Relaxed structures from a DFT study of interstitial O near the interface of orthorhombic Hf0.5Zr0.5O2(100) on amorphous SiO2

They can include metastable forms and reference structures, such as a clean host or a free molecule. Learned potentials proposed many of the starting structures, and made any amorphous part.

A periodic cell (Hf25O175Si37Zr25), relaxed in HSE06:
262
Lattice="11.3069 0 0 0.0483 11.343 0 0 0 25.8547" pbc="T T T"
O 9.678 7.959 -0.001
O 2.85 5.983 0.125
O 10.973 10.344 0.066
O 6.766 1.042 0.181
O 4.801 7.697 0.222
O 9.323 1.896 0.266
O 7.205 8.814 0.301
O 4.903 4.159 0.416
O 0.295 6.702 0.371
O 2.447 10.87 0.38
Zr 2.402 1.762 0.896
Zr 9.101 4.097 0.948
Hf 1.068 4.91 0.967
Zr 11.336 8.619 1.1
Zr 4.639 5.872 1.287
Hf 3.625 9.461 1.323
Zr 6.874 10.696 1.313
Hf 10.509 0.609 1.395
Hf 5.895 2.777 1.361
Hf 8.251 7.389 1.415
O 4.248 1.568 1.784
O 10.899 3.68 1.843
O 1.919 8.419 1.843
O 8.797 10.759 1.781
O 6.568 6.23 1.873
O 7.683 3.316 2.423
O 2.013 3.392 2.438
O 0.953 1.079 2.472
O 9.947 7.917 2.545
O 5.359 10.095 2.469
O 3.219 5.583 2.638
O 8.876 5.605 2.593
O 4.182 7.92 2.736
O 11.071 10.214 2.662
O 6.49 1.026 2.756
O 5.298 4.019 3.011
O 0.73 6.105 2.962
O 7.52 8.683 2.983
O 3.048 10.703 3.016
O 9.809 1.625 3.117
Zr 0.264 2.84 3.622
Zr 2.408 7.306 3.617
Zr 4.649 0.54 3.66
Zr 7.06 5.104 3.65
Zr 9.307 9.691 3.699
Hf 7.987 1.806 4.018
Hf 3.428 4.073 4.003
Hf 10.311 6.305 4.006
Hf 5.693 8.572 4.014
Hf 1.254 10.885 3.986
O 3.517 1.988 4.462
O 10.355 4.242 4.522
O 5.864 6.524 4.496
O 1.283 8.795 4.495
O 8.126 11.095 4.536
O 0.526 1.282 5.034
O 5.083 10.343 5.043
O 7.32 3.556 5.055
O 2.775 5.809 5.11
O 9.592 8.099 5.054
O 1.698 3.545 5.234
O 8.493 5.825 5.224
O 6.191 1.29 5.329
O 3.989 8.069 5.307
O 10.753 10.38 5.256
O 4.7 4.258 5.704
O 0.209 6.541 5.706
O 6.988 8.825 5.694
O 2.505 11.094 5.696
O 9.186 2.026 5.761
Zr 2.322 1.798 6.288
Zr 9.123 4.085 6.295
Zr 4.59 6.331 6.295
Zr 0.094 8.627 6.265
Zr 6.876 10.892 6.291
Hf 10.38 0.633 6.612
Hf 8.147 7.423 6.596
Hf 3.668 9.679 6.619
Hf 5.871 2.886 6.661
Hf 1.374 5.137 6.651
O 6.442 6.25 7.12
O 1.933 8.578 7.135
O 4.148 1.757 7.188
O 10.959 3.993 7.169
O 8.695 10.847 7.181
O 0.84 1.138 7.59
O 9.913 7.964 7.639
O 7.638 3.447 7.717
O 3.152 5.668 7.687
O 5.425 10.243 7.658
O 8.789 5.699 7.843
O 11.048 10.224 7.821
O 2 3.401 7.936
O 4.278 7.993 7.89
O 6.537 1.171 7.975
O 0.77 6.282 8.332
O 7.541 8.579 8.33
O 9.789 1.77 8.417
O 5.256 3.979 8.409
O 3.084 10.842 8.365
Zr 0.191 2.894 8.947
Zr 6.955 5.232 8.912
Zr 2.51 7.442 8.882
Zr 9.239 9.745 8.885
Zr 4.76 0.648 8.959
Hf 1.236 10.832 9.143
Hf 10.227 6.43 9.18
Hf 7.948 1.94 9.348
Hf 3.437 4.048 9.347
Hf 5.721 8.717 9.29
O 5.722 6.625 9.687
O 1.23 8.783 9.655
O 10.333 4.37 9.825
O 3.558 1.982 9.993
O 8.324 11.294 9.973
O 0.66 1.228 10.094
O 9.619 8.17 10.23
O 5.184 10.483 10.244
O 2.748 5.84 10.25
O 7.319 3.721 10.407
O 8.431 5.987 10.4
O 10.734 10.392 10.359
O 6.215 1.469 10.627
O 1.624 3.556 10.621
O 3.909 8.216 10.555
O 7.039 8.98 10.944
O 4.679 4.324 11.04
O 0.028 6.573 11.006
O 9.178 2.232 11.135
O 2.288 10.861 11.115
Zr 4.471 6.423 11.443
Zr 0.139 8.683 11.444
Zr 2.191 1.563 11.507
Zr 9.055 4.296 11.492
Hf 9.991 0.427 11.658
Zr 6.748 10.984 11.684
Hf 1.244 5.279 11.846
Hf 8.245 7.577 11.831
Hf 5.916 3.066 12.103
O 6.397 6.406 12.151
O 1.826 8.266 12.291
Hf 3.362 9.519 12.316
O 10.876 4.009 12.508
O 0.283 1.501 12.588
O 8.462 11.152 12.592
O 3.013 5.841 12.824
O 9.899 8.207 12.878
O 10.966 10.352 12.938
O 3.47 1.014 12.97
O 8.789 5.826 12.989
O 6.084 1.292 13.132
O 5.172 10.42 13.086
O 7.459 3.836 13.221
O 4.629 7.766 13.178
O 1.899 3.296 13.265
Si 0.289 2.883 13.399
O 7.302 8.312 13.526
O 4.537 3.442 13.563
Si 6.118 7.268 13.565
Si 4.793 0.533 13.783
O 0.809 5.869 13.763
Si 10.335 9.304 14.016
Si 7.816 5.18 14.139
O 2.714 9.879 14.18
Si 2.282 6.148 14.314
Si 3.171 3.533 14.374
O 6.492 6.049 14.606
O 11.035 2.68 14.849
O 0.306 8.75 14.816
O 9.203 9.619 15.126
O 2.902 4.912 15.161
O 2.529 7.463 15.192
Si 1.875 8.951 15.18
O 4.762 0.696 15.409
O 2.871 2.381 15.473
O 8.682 5.004 15.487
O 0.341 0.297 15.978
Si 11.054 1.776 16.184
Si 4.105 1.856 16.367
O 9.496 7.37 16.447
O 5.067 3.168 16.539
O 9.502 1.602 16.587
Si 9.203 8.959 16.621
Si 9.394 5.785 16.726
O 1.779 9.566 16.696
O 10.791 5.029 17.042
Si 0.535 10.499 17.144
O 0.54 2.649 17.288
O 7.496 3.086 17.34
O 7.781 9.171 17.422
O 10.445 9.683 17.389
Si 6.037 3.596 17.758
O 3.667 1.432 17.875
Si 8.704 2.181 17.86
Si 11.086 3.826 18.098
O 8.625 5.588 18.117
O 6.091 5.171 18.154
O 0.829 11.336 18.498
O 8.104 0.945 18.686
O 9.745 3.107 18.695
Si 7.069 8.937 18.89
Si 7.328 5.83 19.009
O 5.553 2.768 19.056
O 5.456 9.082 19.188
Si 4.237 1.879 19.344
O 0.68 4.348 19.303
O 7.299 7.402 19.285
O 1.267 6.92 19.685
O 7.781 9.973 19.904
Si 8.443 0.072 19.995
Si 0.311 10.978 19.987
O 4.672 0.559 20.137
O 0.582 9.41 20.116
O 10.059 11.234 20.137
O 3.296 2.704 20.39
O 7.456 5.098 20.437
Si 1.138 5.451 20.355
O 3.087 8.707 20.434
Si 1.546 8.239 20.588
Si 4.689 8.82 20.614
O 2.586 5.114 20.955
O 0.987 0.526 21.099
O 5.057 4.431 21.215
O 7.953 0.906 21.263
Si 3.556 3.939 21.44
O 5.219 7.486 21.37
O 0.118 5.534 21.617
Si 4.652 0.194 21.718
Si 6.566 4.65 21.704
O 5.04 9.97 21.7
O 1.052 7.915 22.102
O 7.184 3.278 22.262
O 3.228 0.445 22.371
Si 7.21 1.682 22.43
Si 1.653 0.706 22.549
O 5.719 1.081 22.543
Si 0.395 6.602 22.807
O 6.499 5.801 22.852
Si 5.471 7.052 22.905
O 3.388 3.692 23.04
O 1.396 2.19 23.136
O 4.072 6.681 23.63
O 1.148 10.985 23.614
O 10.371 6.726 23.694
O 8.064 1.414 23.78
O 1.567 6.142 23.818
O 6.109 8.251 23.803
Si 2.519 2.849 24.129
Si 2.792 6.817 24.603
O 3.345 1.743 24.949
O 2.613 8.473 25.01
O 1.271 8.959 25.082
Si 1.111 10.841 25.225
Si 7.935 1.896 25.289
Si 10.179 6.401 25.29
Si 5.813 8.7 25.313
O 1.862 3.544 25.496
O 10.658 4.744 25.517
O 7.426 3.388 25.653
O 5.181 10.131 25.734
O 0.658 1.09 25.773
O 8.634 5.873 25.846

A periodic cell (Hf25O175Si37Zr25), relaxed in HSE06:
262
Lattice="11.3069 0 0 0.0483 11.343 0 0 0 25.8547" pbc="T T T"
O 9.674 7.962 0.003
O 2.846 5.986 0.13
O 10.97 10.347 0.07
O 6.763 1.045 0.185
O 4.797 7.701 0.226
O 9.32 1.899 0.271
O 7.201 8.817 0.305
O 4.9 4.162 0.421
O 0.291 6.705 0.376
O 2.444 10.872 0.384
Zr 2.399 1.765 0.9
Zr 9.098 4.1 0.952
Hf 1.064 4.913 0.97
Zr 11.333 8.622 1.104
Zr 4.636 5.876 1.292
Hf 3.622 9.463 1.326
Zr 6.871 10.699 1.316
Hf 10.506 0.613 1.399
Hf 5.891 2.78 1.365
Hf 8.248 7.392 1.419
O 4.245 1.571 1.788
O 10.895 3.682 1.847
O 1.915 8.421 1.847
O 8.794 10.762 1.785
O 6.565 6.233 1.877
O 7.68 3.319 2.428
O 2.01 3.395 2.442
O 0.95 1.082 2.476
O 9.944 7.92 2.55
O 5.356 10.097 2.472
O 3.217 5.586 2.643
O 8.873 5.608 2.597
O 4.179 7.923 2.74
O 11.067 10.217 2.666
O 6.487 1.028 2.76
O 5.296 4.02 3.017
O 0.727 6.107 2.967
O 7.517 8.686 2.987
O 3.045 10.705 3.02
O 9.806 1.627 3.121
Zr 0.261 2.843 3.626
Zr 2.405 7.308 3.621
Zr 4.645 0.543 3.663
Zr 7.056 5.107 3.654
Zr 9.304 9.694 3.703
Hf 7.984 1.808 4.022
Hf 3.425 4.075 4.008
Hf 10.308 6.308 4.01
Hf 5.69 8.574 4.018
Hf 1.251 10.887 3.99
O 3.514 1.99 4.466
O 10.352 4.244 4.526
O 5.861 6.527 4.5
O 1.28 8.798 4.499
O 8.123 11.097 4.54
O 0.523 1.284 5.038
O 5.08 10.346 5.047
O 7.317 3.559 5.059
O 2.772 5.812 5.115
O 9.589 8.102 5.058
O 1.695 3.548 5.238
O 8.49 5.828 5.227
O 6.188 1.293 5.333
O 3.985 8.072 5.311
O 10.75 10.382 5.26
O 4.697 4.26 5.709
O 0.206 6.543 5.71
O 6.985 8.828 5.699
O 2.501 11.096 5.701
O 9.183 2.029 5.765
Zr 2.319 1.801 6.292
Zr 9.12 4.088 6.299
Zr 4.587 6.334 6.299
Zr 0.091 8.63 6.269
Zr 6.873 10.895 6.295
Hf 10.376 0.635 6.616
Hf 8.144 7.426 6.599
Hf 3.665 9.682 6.623
Hf 5.868 2.888 6.665
Hf 1.371 5.139 6.655
O 6.439 6.253 7.124
O 1.93 8.58 7.139
O 4.145 1.76 7.192
O 10.956 3.995 7.173
O 8.692 10.849 7.185
O 0.836 1.14 7.594
O 9.91 7.966 7.644
O 7.635 3.449 7.722
O 3.149 5.671 7.691
O 5.421 10.246 7.662
O 8.786 5.701 7.847
O 11.045 10.227 7.825
O 1.996 3.404 7.94
O 4.274 7.996 7.893
O 6.534 1.173 7.979
O 0.767 6.284 8.337
O 7.538 8.582 8.334
O 9.786 1.773 8.421
O 5.253 3.982 8.413
O 3.081 10.844 8.369
Zr 6.952 5.234 8.916
Zr 2.507 7.444 8.886
Zr 9.235 9.748 8.889
Zr 4.756 0.651 8.963
Zr 0.188 2.897 8.951
Hf 1.232 10.834 9.147
Hf 10.224 6.433 9.184
Hf 5.717 8.72 9.294
Hf 7.945 1.942 9.352
Hf 3.433 4.05 9.351
O 5.719 6.627 9.691
O 1.226 8.785 9.659
O 10.33 4.372 9.829
O 3.554 1.984 9.996
O 8.32 11.296 9.977
O 0.657 1.23 10.097
O 9.616 8.172 10.235
O 5.181 10.486 10.248
O 2.744 5.842 10.254
O 7.316 3.723 10.411
O 8.428 5.989 10.404
O 10.73 10.395 10.363
O 6.211 1.471 10.631
O 1.62 3.558 10.625
O 3.905 8.218 10.558
O 7.036 8.982 10.948
O 4.675 4.327 11.044
O 11.332 6.575 11.01
O 9.174 2.234 11.139
O 2.284 10.864 11.119
Zr 4.467 6.425 11.447
Zr 0.136 8.685 11.449
Zr 2.188 1.565 11.511
Zr 9.052 4.298 11.496
Hf 9.987 0.429 11.662
Zr 6.745 10.986 11.688
Hf 8.242 7.58 11.835
Hf 1.241 5.282 11.85
Hf 5.913 3.068 12.107
O 6.393 6.409 12.155
O 1.822 8.268 12.295
Hf 3.359 9.521 12.32
O 10.872 4.011 12.512
O 0.28 1.503 12.592
O 8.458 11.154 12.597
O 3.01 5.843 12.828
O 9.896 8.209 12.882
O 10.963 10.355 12.942
O 3.466 1.016 12.974
O 8.786 5.828 12.993
O 6.08 1.294 13.136
O 5.169 10.422 13.09
O 7.456 3.839 13.225
O 4.625 7.769 13.181
O 1.896 3.298 13.27
Si 0.285 2.886 13.404
O 7.299 8.314 13.529
O 4.534 3.444 13.567
Si 6.115 7.27 13.568
Si 4.789 0.535 13.787
O 0.806 5.871 13.767
Si 10.332 9.306 14.02
Si 7.813 5.183 14.143
O 2.711 9.882 14.184
Si 2.278 6.15 14.318
Si 3.168 3.535 14.378
O 6.489 6.052 14.61
O 0.303 8.752 14.82
O 11.032 2.681 14.853
O 9.2 9.622 15.131
O 2.899 4.915 15.165
O 2.526 7.465 15.196
Si 1.872 8.953 15.184
O 4.759 0.699 15.414
O 2.867 2.383 15.477
O 8.678 5.007 15.491
O 0.338 0.299 15.983
Si 11.05 1.778 16.189
Si 4.102 1.858 16.372
O 5.063 3.171 16.543
O 9.493 7.372 16.451
O 9.497 1.604 16.592
Si 9.2 8.961 16.626
Si 9.391 5.788 16.73
O 1.776 9.567 16.7
O 10.787 5.031 17.046
Si 0.532 10.501 17.149
O 0.535 2.651 17.293
O 7.492 3.09 17.342
O 7.778 9.173 17.427
O 10.442 9.685 17.394
Si 6.033 3.6 17.762
O 3.664 1.435 17.879
Si 8.699 2.184 17.863
Si 11.081 3.828 18.103
O 8.621 5.592 18.122
O 6.088 5.175 18.158
O 0.829 11.336 18.503
O 8.096 0.949 18.69
O 9.741 3.11 18.7
Si 7.066 8.94 18.895
Si 7.324 5.833 19.014
O 5.549 2.772 19.059
O 5.452 9.085 19.192
Si 4.235 1.883 19.348
O 0.675 4.351 19.308
O 7.295 7.405 19.291
O 1.261 6.924 19.69
O 7.777 9.977 19.909
Si 8.438 0.077 19.998
Si 0.307 10.981 19.991
O 4.67 0.563 20.141
O 0.575 9.413 20.125
O 10.055 11.24 20.136
O 3.292 2.707 20.393
O 7.452 5.1 20.441
Si 1.133 5.454 20.36
O 3.082 8.711 20.435
Si 1.541 8.242 20.592
Si 4.684 8.822 20.617
O 2.582 5.117 20.958
O 0.981 0.529 21.104
O 5.053 4.434 21.218
O 7.95 0.909 21.267
Si 3.552 3.942 21.443
O 5.213 7.489 21.374
O 0.114 5.536 21.622
Si 4.648 0.197 21.722
Si 6.561 4.653 21.708
O 5.035 9.973 21.704
O 1.051 7.916 22.108
O 7.179 3.281 22.266
O 3.224 0.449 22.374
Si 7.207 1.685 22.434
O 5.716 1.082 22.549
Si 1.649 0.709 22.553
Si 0.392 6.604 22.811
O 6.495 5.804 22.856
Si 5.466 7.054 22.909
O 3.384 3.695 23.043
O 1.391 2.193 23.14
O 4.067 6.683 23.634
O 1.145 10.987 23.618
O 10.367 6.729 23.699
O 8.061 1.417 23.785
O 1.563 6.144 23.823
O 6.104 8.253 23.807
Si 2.515 2.852 24.133
Si 2.788 6.819 24.608
O 3.341 1.747 24.953
O 2.609 8.475 25.015
O 1.267 8.962 25.086
Si 1.108 10.843 25.229
Si 7.931 1.899 25.293
Si 10.175 6.404 25.294
Si 5.809 8.703 25.317
O 1.858 3.547 25.499
O 10.654 4.747 25.521
O 7.423 3.391 25.658
O 5.177 10.134 25.738
O 0.655 1.093 25.777
O 8.63 5.876 25.851

A periodic cell (Hf25O175Si37Zr25, charge -1, net moment 1 μB), relaxed in HSE06:
262
Lattice="11.3069 0 0 0.0483 11.343 0 0 0 25.8547" pbc="T T T"
O 5.229 7.294 0.069
O 10.811 10.452 0.081
O 6.755 0.981 0.207
O 2.91 5.956 0.167
O 7.308 8.842 0.245
O 9.295 1.907 0.276
O 4.864 4.044 0.434
O 0.284 6.707 0.418
O 2.373 10.929 0.381
Zr 2.376 1.772 0.868
Zr 9.104 4.082 0.952
Hf 1.094 4.926 0.951
Zr 11.294 8.674 1.051
Hf 3.52 9.461 1.22
Zr 4.693 5.773 1.298
Zr 6.856 10.611 1.335
Hf 10.483 0.658 1.425
Hf 5.891 2.712 1.394
Hf 8.242 7.364 1.401
O 4.215 1.527 1.783
O 10.908 3.655 1.831
O 6.622 6.153 1.941
O 1.84 8.442 1.893
O 8.764 10.809 1.856
O 7.683 3.298 2.45
O 2.018 3.405 2.435
O 0.94 1.096 2.493
O 9.901 7.922 2.543
O 5.3 10.113 2.468
O 8.915 5.574 2.594
O 4.185 7.913 2.608
O 3.235 5.591 2.675
O 11.048 10.224 2.662
O 6.455 1.022 2.791
O 7.464 8.724 2.92
O 5.289 4.003 3.02
O 0.732 6.086 2.989
O 2.998 10.695 3.023
O 9.797 1.649 3.163
Zr 4.596 0.519 3.643
Zr 0.263 2.851 3.622
Zr 2.412 7.316 3.565
Zr 7.071 5.086 3.664
Zr 9.288 9.697 3.683
Hf 7.963 1.792 4.032
Hf 3.415 4.078 4.009
Hf 10.31 6.308 3.995
Hf 5.644 8.572 3.968
Hf 1.228 10.88 3.982
O 3.495 1.987 4.475
O 10.345 4.241 4.538
O 5.836 6.523 4.488
O 1.255 8.782 4.513
O 8.11 11.086 4.561
O 0.512 1.285 5.05
O 5.063 10.332 5.043
O 7.306 3.537 5.082
O 2.753 5.816 5.129
O 9.571 8.096 5.052
O 1.684 3.549 5.242
O 8.472 5.821 5.219
O 3.952 8.074 5.25
O 10.725 10.38 5.257
O 6.178 1.277 5.361
O 4.69 4.259 5.716
O 0.171 6.53 5.733
O 6.964 8.81 5.666
O 2.485 11.091 5.705
O 9.17 2.024 5.787
Zr 2.308 1.798 6.283
Zr 9.119 4.081 6.292
Zr 4.574 6.336 6.265
Zr 0.08 8.621 6.251
Zr 6.861 10.874 6.282
Hf 10.371 0.631 6.608
Hf 1.366 5.141 6.647
Hf 8.13 7.423 6.579
Hf 3.651 9.675 6.602
Hf 5.863 2.878 6.665
O 6.427 6.244 7.117
O 1.924 8.567 7.135
O 4.131 1.758 7.2
O 10.949 3.987 7.182
O 8.679 10.849 7.191
O 0.828 1.136 7.603
O 9.891 7.966 7.642
O 7.629 3.444 7.732
O 3.147 5.665 7.695
O 5.402 10.241 7.657
O 8.779 5.698 7.838
O 11.039 10.22 7.818
O 1.989 3.4 7.941
O 4.273 7.988 7.863
O 6.52 1.169 7.995
O 0.763 6.282 8.342
O 7.522 8.586 8.318
O 9.78 1.766 8.434
O 5.249 3.975 8.422
O 3.07 10.832 8.365
Zr 0.179 2.893 8.946
Zr 6.943 5.233 8.9
Zr 2.503 7.441 8.868
Zr 9.228 9.747 8.874
Zr 4.74 0.646 8.954
Hf 1.221 10.836 9.137
Hf 10.214 6.434 9.169
Hf 7.934 1.942 9.347
Hf 3.426 4.053 9.337
Hf 5.707 8.721 9.277
O 5.71 6.628 9.685
O 1.224 8.785 9.654
O 10.323 4.373 9.828
O 3.544 1.982 9.996
O 8.314 11.295 9.982
O 0.645 1.227 10.107
O 9.61 8.171 10.228
O 5.173 10.483 10.247
O 2.739 5.842 10.253
O 7.308 3.725 10.415
O 8.42 5.991 10.392
O 10.723 10.393 10.354
O 3.898 8.217 10.546
O 6.205 1.472 10.639
O 1.611 3.558 10.625
O 7.03 8.981 10.937
O 4.667 4.325 11.046
O 11.324 6.576 11.005
O 9.167 2.237 11.143
O 2.283 10.866 11.116
Zr 4.466 6.422 11.436
Zr 0.134 8.685 11.433
Zr 2.181 1.57 11.506
Zr 9.049 4.3 11.484
Hf 9.983 0.433 11.651
Zr 6.746 10.987 11.678
Hf 1.237 5.285 11.841
Hf 8.239 7.581 11.819
Hf 5.913 3.07 12.1
O 6.393 6.403 12.149
O 1.82 8.271 12.29
Hf 3.358 9.522 12.297
O 10.868 4.016 12.513
O 0.271 1.508 12.602
O 8.459 11.153 12.594
O 3.005 5.848 12.822
O 9.893 8.213 12.872
O 10.966 10.358 12.928
O 3.465 1.031 12.97
O 8.787 5.833 12.979
O 6.08 1.297 13.139
O 5.161 10.426 13.079
O 7.458 3.84 13.226
O 4.627 7.766 13.173
O 1.895 3.306 13.266
Si 0.284 2.894 13.406
O 7.297 8.316 13.518
O 4.538 3.455 13.569
Si 6.117 7.268 13.558
Si 4.785 0.538 13.778
O 0.802 5.878 13.763
Si 10.333 9.311 14.004
Si 7.822 5.186 14.132
O 2.714 9.888 14.168
Si 2.275 6.157 14.309
Si 3.169 3.545 14.371
O 6.501 6.056 14.607
O 0.303 8.763 14.81
O 11.049 2.709 14.867
O 9.202 9.626 15.117
O 2.897 4.924 15.16
O 2.523 7.473 15.188
Si 1.874 8.963 15.168
O 4.75 0.696 15.407
O 2.868 2.395 15.474
O 8.704 5.012 15.472
O 0.358 0.325 15.972
Si 11.073 1.802 16.2
Si 4.101 1.86 16.364
O 9.519 7.378 16.437
O 5.075 3.162 16.536
O 9.523 1.612 16.608
Si 9.214 8.966 16.61
Si 9.412 5.793 16.713
O 1.781 9.583 16.684
O 10.807 5.043 17.054
Si 0.54 10.52 17.134
O 0.552 2.674 17.313
O 7.506 3.081 17.341
O 7.791 9.167 17.41
O 10.45 9.701 17.374
Si 6.043 3.582 17.76
O 3.656 1.44 17.869
Si 8.718 2.189 17.877
Si 11.095 3.849 18.127
O 8.623 5.59 18.088
O 6.092 5.157 18.156
O 0.775 0.022 18.484
O 8.12 0.955 18.708
O 9.75 3.126 18.711
Si 7.083 8.93 18.88
O 5.563 2.738 19.047
Si 7.337 5.82 18.997
O 5.475 9.088 19.171
Si 4.232 1.873 19.343
O 0.663 4.376 19.348
O 7.309 7.393 19.27
O 1.267 6.934 19.703
O 7.807 9.96 19.89
Si 8.457 0.062 20.007
Si 0.329 10.999 19.979
O 4.636 0.541 20.128
O 0.621 9.434 20.085
O 10.073 11.232 20.144
O 3.313 2.711 20.392
O 7.498 5.071 20.409
Si 1.183 5.469 20.39
O 3.112 8.706 20.414
Si 1.567 8.261 20.589
Si 4.713 8.813 20.604
O 2.667 5.136 20.894
O 1.002 0.561 21.076
O 5.111 4.405 21.203
O 7.953 0.865 21.287
O 5.259 7.477 21.332
Si 3.599 3.953 21.431
Si 4.631 0.184 21.714
Si 6.617 4.639 21.692
O 0.251 5.543 21.71
O 5.059 9.97 21.684
O 1.069 7.974 22.101
O 7.231 3.262 22.247
O 3.208 0.403 22.38
Si 7.203 1.668 22.435
Si 1.639 0.732 22.546
O 5.694 1.103 22.514
O 6.572 5.808 22.811
Si 0.495 6.661 22.875
Si 5.521 7.048 22.878
O 3.415 3.716 23.026
O 1.419 2.237 23.092
O 4.131 6.629 23.573
O 1.056 11.065 23.608
O 10.431 6.727 23.713
O 6.172 8.287 23.712
O 8.024 1.39 23.801
O 1.665 6.303 23.907
Si 2.534 2.874 24.109
Si 2.96 6.898 24.687
O 3.331 1.746 24.923
O 1.057 9.097 25.118
O 3.032 8.431 25.229
Si 1.004 10.854 25.22
Si 7.899 1.866 25.313
Si 10.201 6.39 25.3
Si 5.912 8.575 25.274
O 1.865 3.565 25.466
O 10.674 4.738 25.52
O 7.388 3.355 25.683
O 0.614 1.136 25.785
O 8.643 5.85 25.84
O 9.669 7.937 25.843
O 5.186 9.942 25.777
